{"compound": "amorphous InGaZnO4 quenched at 3 K/ps", "system": "O atom (bonded to 2 Ga and 1 Zn; to 3 Ga and 1 Zn without the defect; 3.09 Å from the defect) at an O vacancy holding two H (charge +2; as one H on metal and a hydroxyl; the missing O was bonded to 2 In and 1 Ga; nearest metals Ga at 1.9 Å, In at 2.0 Å, In at 2.3 Å, Ga at 3.3 Å and Zn at 3.6 Å)", "method": "HSE06 on r2SCAN geometries", "remark": "such values missed their lab check; a learned potential made the glass", "¹⁷O QCC (C_Q) [MHz]": 3.77}